With HSE06 on r2SCAN geometries, we obtain for a Ga atom (bonded to 4 O; 2.98 Å from the defect) at interstitial H (charge -1; as H on metal; nearest metals Ga at 1.5 Å, Zn at 2.2 Å, Ga at 2.7 Å, Ga at 3.0 Å and Ga at 3.3 Å) in amorphous Ga-Zn mixed oxide with a molar Ga-to-Zn ratio of 5:1 (remark: such values missed their lab check; a learned potential made the glass; usually not the lowest form at this charge; includes a lasting rearrangement of the glass) a ⁷¹Ga C_Q of -18.1 MHz.